| compound | symmetry | system | functional | remark | result |
|---|---|---|---|---|---|
| amorphous In-Ga-Zn oxide (In:Ga:Zn = 4:2:3) | - | Zn atom (bonded to 5 O; 3.91 Å from the defect) at an O vacancy holding one H (charge -1; as H on metal; the missing O was bonded to 3 In; nearest metals In at 1.7 Å, In at 2.1 Å, In at 2.3 Å, Ga at 3.0 Å and Zn at 3.1 Å) | r2SCAN | not checked against measurements; a learned potential made the glass; it may ionize in a larger cell; metals trap two of the electrons, and in HSE06 such forms are almost never as stable as charge +1; without the cell's charged background, about 0.2 eV higher per unit of positive charge; with the core hole its sign may differ | initial-state Zn 1s binding-energy shift (relative to its element's mean in the defect-free film) -0.04 eV; initial-state Zn 1s binding-energy shift (relative to the same atom without the defect) -0.05 eV |
| H-transfer step from adsorbed C2H5 to the W(110) surface, C2H5* → CH3CH* + H* | - | - | harmonic transition-state theory on rev-vdW-DF2 | this method missed its lab check on barriers | log10 of the forward rate constant in s⁻¹ (200 °C) 9.7; log10 of the forward rate constant in s⁻¹ (300 °C) 10.3; log10 of the forward rate constant in s⁻¹ (400 °C) 10.7; log10 of the backward rate constant in s⁻¹ (300 °C, per site at unit coverages) 5.1 |
| Y2MgGe2 | P4/mbm | r2SCAN structure | HSE06 + Boltzmann transport with a constant mean free path | the same calculation in r2SCAN missed its lab check | ordinary weak-field Hall coefficient at 295 K (negative if electron-like) (field along a) -3.24 ×10⁻¹⁰ m³/C; ordinary weak-field Hall coefficient at 295 K (negative if electron-like) (field along c) 18.5 ×10⁻¹⁰ m³/C; ordinary weak-field Hall coefficient at 295 K (negative if electron-like) (averaged over directions) 4.01 ×10⁻¹⁰ m³/C |
| the gas-phase ion-pair formation e⁻ + SiClBrI → SiClBr⁺ + I⁻ + e⁻ | - | - | ωB97M-V//ωB97X-D3(BJ) | not checked against measurements | thermochemical threshold energy at 0 K 7.73 eV |
| Si(001)-(2×1):H surface (termination intact outside the sites involved) | - | band of the antisymmetric deformation of SiH3 bonded to Si (4 modes per cell) at the reacting site after the step Si2H6(g) → SiH3* + SiH3* (at the two atoms of one dimer (bare Si and bare Si)), cell covering 2.4 square nanometres | rev-vdW-DF2 | the product may have lower forms | harmonic wavenumber (intensity-weighted mean) 905 cm-1 |
| the gas-phase reaction Ir(EtCp)(chd) → Ir(CH3)(chd) + cyclo[C(CH2)CHCHCHCH] | - | chd: 1,3-cyclohexadiene | rev-vdW-DF2//PBE0-D3(BJ) | not checked against measurements | reaction enthalpy at 298 K 301.5 kJ/mol |
| uncovered (100) face of Si0.5Ge0.5, reconstructed into asymmetric dimers with primitive (2×2) periodicity | - | I atom (bonded to Si of the surface) of reacted SiH2I2 (split into H2ISi (on Ge and Si) and I (on Si)), coverage 0.82 × 10¹⁴ cm⁻² | r2SCAN on r2SCAN+rVV10 geometries | one random arrangement of the alloy; other products may be lower | Bader charge of I (ground state) -0.54 e; Bader charge of I (with the core hole, counting its charge) 0.07 e; adsorbate's gain of Bader electrons with the core hole (which overstates the charge transfer) 0.31 |
| monoclinic P21/c HfO2 with uncompensated V_O on 3.12% of the O sites | - | Hf32O62 supercell in its lowest-energy orientation, clamped to the -2% biaxially strained (111) plane of the polar phase | r2SCAN | not checked against measurements; the monoclinic phase is strongly distorted | computed band gap (counting any defect levels) 1.54 eV |